Calculated properties

* rhombohedral PbSnSb₂ (space group No. 160): PBE+D3(BJ) lattice constant a 4.437 Å, lattice constant c 28.19 Å, density 5.902 g/cm³, mean distance to the nearest neighbour 2.863 Å